Calculated properties

LAK ΔSCF on r²SCAN geometries run on a-InGaZnO4 (cooling rate 270 K/ps), O atom (neighbours Ga at 1.86 Å (which has 4 O), In at 2.08 Å (5 O), Zn at 2.24 Å (6 O), In at 2.30 Å (4 O); 3.53 Å from the defect) at an O vacancy holding one H (charge -1; as H on metal; the missing O was bonded to 2 In, 1 Ga and 1 Zn; nearest metals In at 1.9 Å, Ga at 1.9 Å, Zn at 2.0 Å, In at 2.7 Å and Ga at 3.6 Å) (remark: not checked against measurements; a learned potential made the glass; it may ionize in a larger cell; metals trap two of the electrons, and in HSE06 such forms are almost never as stable as charge +1; without the cell's charged background, about 0.2 eV higher per unit of positive charge) finished: XPS chemical shift ΔE_b of the O 1s level relative to its mean in the defect-free film = 0.04 eV